Computed values

| Compound | System | Functional | Remark | Standard reduction potential vs SHE [V] |
|---|---|---|---|---|
| the aqueous half-reaction [Cu(C6H15NO3)(H2O)]²⁺ + e⁻ ⇌ [Cu(C6H15NO3)(H2O)]⁺ | ligand, in any protonation state: triethanolamine | r2SCAN-D4/SMD//B3LYP-D4 with 12 explicit outer waters | the method's mean absolute error on like measurements is 0.30 V | -0.28 |
| aqueous half-reaction [TeO$_2$F$_2$(OH)$_2$]²⁻ + 2 H⁺ + 2 e⁻ → [TeO$_2$F$_2$]²⁻ + 2 H$_2$O | - | ωB97M-V/SMD//B3LYP-D4 with 12 explicit outer waters | the method's mean absolute error on like measurements is 0.19 V | 1.07 |